Computed values

Calculations on a single Au atom adsorbed on the Mo(110) surface at a biaxial tensile strain of 3% with r2SCAN+rVV10 yield a distance to the closest Mo atom at the transition state for the easiest surface hop of 2.62 Å, a transition-state height above the clean surface's topmost atom, for the lowest-barrier hop of 2.14 Å, a Bader charge at the saddle point for the most favorable hop of -0.57 e and a size of the adatom's Hirshfeld spin moment at the activated state of the easiest hop of 0.00 μB.